Calculated properties

* ThCr2Si2-type As2BaRu2, neutral Ba interstitial, 25-atom host supercell: DFT (LDA) density of states within about 0.4 eV of the Fermi level 0.387 states/eV per atom
* rhombohedral bismuth [R-3m]: PBEsol+D3(BJ) (remark: doubtful) density of states within about 0.4 eV of the Fermi level 0.248 states/eV per atom
* intermetallic NiCu2Al3 [P2/m], neutral Al vacancy defect (site 4 of 4), 24-atom host supercell: DFT (PBE) density of states within about 0.4 eV of the Fermi level 0.270 states/eV per atom
* CHfNTa [P1], Bi at the Hf position (site 2 of 3), sublattice concentration 1/6: optB88-vdW density of states within about 0.4 eV of the Fermi level 0.288 states/eV per atom
* intermetallic CoPt3Cu2 [P3m1]: DFT (LDA) density of states within about 0.4 eV of the Fermi level 0.823 states/eV per atom, spin polarisation near the Fermi level -33.55 %, largest spin moment on one atom 1.779 μB
* CSi5 [C2/m]: DFT (LDA) density of states within about 0.4 eV of the Fermi level 0.142 states/eV per atom
* thorium technetium silicide (ThTc2Si2) [I4/mmm], biaxially strained by +1.6% in the ordered crystal's own (001) plane: DFT (PBEsol) density of states within about 0.4 eV of the Fermi level 0.859 states/eV per atom
* titanium niobium nitride (TiNbN2) [P4/mmm]: DFT (PBE) density of states within about 0.4 eV of the Fermi level 0.462 states/eV per atom
* molybdenum chromium carbide (MoCrC2) [P63/mmc], neutral Cr vacancy defect, 32-atom host supercell: DFT (PBEsol) density of states within about 0.4 eV of the Fermi level 0.465 states/eV per atom
* BrCu2Se [R3m], Cl at the Br position, with 14.3% chlorine: PBE+D3 density of states within about 0.4 eV of the Fermi level 0.560 states/eV per atom
* titanium tantalum carbide (TiTaC) [Imma]: PBE+SOC density of states within about 0.4 eV of the Fermi level 0.620 states/eV per atom
* nickel trialuminide [Pnma], Ga at the Al position (9-fold site), with 8.33% gallium: DFT (PBE) density of states within about 0.4 eV of the Fermi level 0.285 states/eV per atom
* intermetallic Zr6CoAlGa [P-6]: DFT (PBEsol) density of states within about 0.4 eV of the Fermi level 1.036 states/eV per atom, energy of mixing from Zr6CoAl2 and Zr6CoGa2 in the P-62m structure -0.031 meV/atom
* intermetallic Pd6ZnHg [P-6m2]: DFT (PBE) (remark: doubtful) density of states within about 0.4 eV of the Fermi level 0.779 states/eV per atom
* niobium molybdenum sulfide (NbMoS4) [P-6m2], neutral Nb vacancy defect, 24-atom host supercell: GFN1-xTB (tight binding) density of states within about 0.4 eV of the Fermi level 0.483 states/eV per atom
* hafnium zirconium titanium silicide (HfZrTi2Si8) [Cm], Ta at the Ti position, with 25% tantalum: DFT (r2SCAN) density of states within about 0.4 eV of the Fermi level 0.300 states/eV per atom
* FePd [R-3m], Ag substituting for Pd, 25% Ag: DFT (PBE) density of states within about 0.4 eV of the Fermi level 0.927 states/eV per atom, spin polarisation near the Fermi level -68.26 %, net spin moment of the cell 12.3 μB, largest spin moment on one atom 2.937 μB
* palladium nickel germanide (PdNiGe) [P4/nmm], neutral Pd-on-Ge antisite, 24-atom host supercell: DFT (PBEsol) (remark: doubtful) density of states within about 0.4 eV of the Fermi level 0.458 states/eV per atom
* NbS2TaTe2 [P-6m2], neutral Nb interstitial, 24-atom host supercell: PBE+D3(BJ) (remark: doubtful) density of states within about 0.4 eV of the Fermi level 0.531 states/eV per atom
* RuIr3Si8 [Cmmm]: PW91 density of states within about 0.4 eV of the Fermi level 0.430 states/eV per atom
* SSe3TaW [P3m1]: DFT (LDA) (remark: doubtful) density of states within about 0.4 eV of the Fermi level 0.382 states/eV per atom
* intermetallic EuPd2 [Fd-3m], Ni at the Pd position, with 25% nickel: DFT (PBEsol) (remark: doubtful) density of states within about 0.4 eV of the Fermi level 1.517 states/eV per atom, spin polarisation near the Fermi level 68.94 %
* GaAlNAs [R3m]: DFT (r2SCAN) density of states within about 0.4 eV of the Fermi level 0.128 states/eV per atom
* Fe2Pt3PdNi2 [Cmmm]: DFT (PBEsol) density of states within about 0.4 eV of the Fermi level 0.939 states/eV per atom, spin polarisation near the Fermi level -47.69 %, largest spin moment on one atom 3.218 μB